Calculated properties

Task: estimate the transition-state theory on r2SCAN+rVV10 (no better than guessing on published processes) result for the initial uptake of bis(ethylbenzene)molybdenum after the inhibitor aniline (100 Pa; a layer with a one-molecule gap in each cell wherever it stays) on Mo(110) (clean) vs. a-SiO2 (4.1 OH nm⁻²) (under 10 Pa of precursor) (remark: this method missed its lab check on sticking probabilities; first steps on ideal surfaces, not a film's selectivity; one patch of a glass that a learned potential made; the limits are for a further step that takes 1 s or no time; the slab has a lower form; this approach missed its lab check on selectivity; uptake on Mo(110) may be too high; uptake on SiO2 is rough).
Answer: lower limit of log10 of the uptake-rate ratio Mo(110)/SiO2 at 150 °C 5.9, lower limit of log10 of the uptake-rate ratio Mo(110)/SiO2 at 250 °C 5.9, lower limit of log10 of the uptake-rate ratio Mo(110)/SiO2 at 350 °C 5.9, log10(uptake rate on Mo(110) / uptake rate on SiO2) at 150 °C, upper limit 7.4, log10(uptake rate on Mo(110) / uptake rate on SiO2) at 250 °C, upper limit 9.7 and log10(uptake rate on Mo(110) / uptake rate on SiO2) at 350 °C, upper limit 11.3